homogeneous gas-phase protolytic reaction between Mo(CH₂CHCH₂)₄ and HCOOH producing Mo(CH₂CHCH₂)₃(HCOO) and CH₃CHCH₂ by PW6B95-D3(BJ)//ωB97X-D3(BJ) (remark: the same calculation in ωB97M-V missed its lab check on transition metals' reaction enthalpies) -> reaction enthalpy at 298 K -85.0 kJ/mol
gas-phase oxidative addition Rh(EtCp)(CO) + CH3OH → RhH(CH3O)(EtCp)(CO) by PW6B95-D3(BJ)//ωB97X-D3(BJ) (remark: the same calculation in ωB97M-V missed its lab check on transition metals' reaction enthalpies) -> reaction enthalpy at 298 K -51.1 kJ/mol